Relaxed structures from a DFT study of the reaction CCHCHCHC* → CHCHCHC* + C* on Ir(111) precovered with 3.9 N per nm²

They can include metastable forms and reference structures, such as a clean host or a free molecule. Learned potentials proposed many of the starting structures, and made any amorphous part.

A slab (Ir96N4), relaxed in rev-vdW-DF2 with the first 64 atoms held:
100
Lattice="10.9144 0 0 -5.4572 9.4522 0 0 0 27.5" pbc="T T F"
Ir 1.364 0.788 6
Ir 4.093 0.788 6
Ir 6.822 0.788 6
Ir 9.55 0.788 6
Ir 0 3.151 6
Ir 2.729 3.151 6
Ir 5.457 3.151 6
Ir 8.186 3.151 6
Ir -1.364 5.514 6
Ir 1.364 5.514 6
Ir 4.093 5.514 6
Ir 6.822 5.514 6
Ir -2.729 7.877 6
Ir 0 7.877 6
Ir 2.729 7.877 6
Ir 5.457 7.877 6
Ir 0 0 8.228
Ir 2.729 0 8.228
Ir 5.457 0 8.228
Ir 8.186 0 8.228
Ir -1.364 2.363 8.228
Ir 1.364 2.363 8.228
Ir 4.093 2.363 8.228
Ir 6.822 2.363 8.228
Ir -2.729 4.726 8.228
Ir 0 4.726 8.228
Ir 2.729 4.726 8.228
Ir 5.457 4.726 8.228
Ir -4.093 7.089 8.228
Ir -1.364 7.089 8.228
Ir 1.364 7.089 8.228
Ir 4.093 7.089 8.228
Ir 0 1.575 10.456
Ir 2.729 1.575 10.456
Ir 5.457 1.575 10.456
Ir 8.186 1.575 10.456
Ir -1.364 3.938 10.456
Ir 1.364 3.938 10.456
Ir 4.093 3.938 10.456
Ir 6.822 3.938 10.456
Ir -2.729 6.301 10.456
Ir 0 6.301 10.456
Ir 2.729 6.301 10.456
Ir 5.457 6.301 10.456
Ir -4.093 8.665 10.456
Ir -1.364 8.665 10.456
Ir 1.364 8.665 10.456
Ir 4.093 8.665 10.456
Ir 1.364 0.788 12.684
Ir 4.093 0.788 12.684
Ir 6.822 0.788 12.684
Ir 9.55 0.788 12.684
Ir 0 3.151 12.684
Ir 2.729 3.151 12.684
Ir 5.457 3.151 12.684
Ir 8.186 3.151 12.684
Ir -1.364 5.514 12.684
Ir 1.364 5.514 12.684
Ir 4.093 5.514 12.684
Ir 6.822 5.514 12.684
Ir -2.729 7.877 12.684
Ir 0 7.877 12.684
Ir 2.729 7.877 12.684
Ir 5.457 7.877 12.684
Ir 4.097 2.355 14.849
Ir 2.738 0.005 14.919
Ir 5.456 0.004 14.858
Ir 1.371 2.349 14.911
Ir 6.802 2.348 14.923
Ir 9.552 2.345 14.888
Ir -2.729 4.731 14.883
Ir 0.005 4.724 14.867
Ir 2.742 4.723 14.913
Ir 5.455 4.721 14.91
Ir -1.357 7.102 14.904
Ir 1.373 7.102 14.909
Ir 4.1 7.092 14.861
Ir 6.81 7.098 14.9
Ir 2.735 9.443 14.934
Ir 5.457 9.441 14.867
Ir 2.71 1.582 17.145
Ir 8.2 1.61 17.073
Ir -1.359 3.935 17.076
Ir 4.103 3.947 17.142
Ir 6.885 3.947 17.076
Ir 1.315 3.96 17.073
Ir 0.004 6.237 17.07
Ir -2.728 6.297 17.084
Ir 1.384 8.638 17.141
Ir 0.006 1.642 17.159
Ir 5.52 1.585 17.247
Ir 5.51 6.231 17.16
Ir 2.681 6.26 17.16
Ir -1.383 8.583 17.172
Ir -4.021 8.653 17.154
Ir 4.07 8.672 17.231
N 0.108 0.058 18.278
N 4.011 2.402 18.303
N 4.112 6.958 18.282
N 0.002 9.319 18.312
